Calculated properties

Within PBEsol at r2SCAN's lattice, the complex formed by arsenic on a lattice site and interstitial chlorine (As(Si)–Clᵢ) in Si-I (charge 0, Cs symmetry, local vibrational mode: the only one, mainly a stretch of Si-Cl) is found to have a harmonic frequency calculated in the 64-atom host supercell with one k-point of 526 cm-1.

The band of the Si-I stretch of I bonded to Si (mixed with the skeletal bend at SiH2 bonded to I and O; one mode per cell) at the reacting site before the step O-SiH2I* + H2O → O-SiH2(OH)* + HI (earlier: SiH2I2 binds at O-H and loses I as HI) on α-cristobalite SiO2(101) with 4.9 single silanols per nm² (1.6 nm² cell) was studied in rev-vdW-DF2 (remark: such values missed their lab check in r2SCAN+rVV10; less sure, as it couples to atoms that were held), where its harmonic vibrational frequency equals 340 cm-1.

A nitrogen interstitial (Nᵢ) in β-Si₃N₄ (charge -1, C1 symmetry, local vibrational mode: the 2nd highest of 2 found about its light atoms, mostly of atoms other than the defect's N, in a phonon gap) was studied in HSE06 at r2SCAN's lattice (remark: its lab check passed, but had no case like this; the structure may be metastable in r2SCAN; the defect has a further local mode, which wasn't calculated; may lie within the host's longitudinal optical band), where its harmonic frequency equals 777 cm-1.